DFT results

crystal, symmetry, method, calculated SOC-corrected band gap [eV]
Sc4Mo2Sn3C3, C2/c, r2SCAN meta-GGA, 0.00
La2MgAu3Zn4, P-4m2, r2SCAN meta-GGA, 0.00